First-principles data

With r2SCAN, we obtain for tungsten-titanium metallic glass (51 at.% W and 49 at.% Ti) (remark: a learned potential made the glass; some cells are partly ordered) an isochoric specific heat capacity from harmonic phonons at 500 K of 0.208 J/g·K and an isochoric specific heat capacity from harmonic phonons at 600 K of 0.210 J/g·K.
With r2SCAN, we obtain for a-W₃Si₂ (remark: a learned potential made the glass) a Kubo–Greenwood electrical resistivity at 300 K of 193 μΩ-cm.